We ran PET-OMat-S (machine-learned potential) on Ti2ZrMoC4 (space group No. 12) and found that its isotropic shear modulus μ (Hill approximation) is 172.1 GPa, its Young's modulus (Voigt–Reuss–Hill average) is 422.3 GPa, its ν_H is 0.227, its longitudinal wave velocity of the polycrystalline aggregate is 8.776 km s⁻¹, its speed of sound (shear waves, polycrystal) is 5.218 km s⁻¹ and its Debye temperature from elastic constants is 776.6 K.
When ZrTaGe2 (space group No. 47) (fixed ZrTaSi2 cell) is calculated with PET-OMAD-S (machine-learned potential), the isotropic shear modulus μ (Hill approximation) is 47.05 GPa, the Young's modulus (Voigt–Reuss–Hill average) is 130.3 GPa, the ν_H is 0.385, the longitudinal wave velocity of the polycrystalline aggregate is 4.880 km s⁻¹, the speed of sound (shear waves, polycrystal) is 2.113 km s⁻¹ and the Debye temperature from elastic constants is 279.4 K.